Calculated properties

Ta2WVS8 in Imm2, neutral Ta vacancy, 24-atom cell | HSE06+D3(BJ) | mean density of states in a window of roughly ±0.4 eV centred on EF 0.347 states/eV per atom
Y2Ir4RhB4 in #69 | DFT-PBEsol (remark: doubtful: the average over energy may be far from the value at the Fermi level itself, and can even change the other way) | mean density of states in a window of roughly ±0.4 eV centred on EF 0.272 states/eV per atom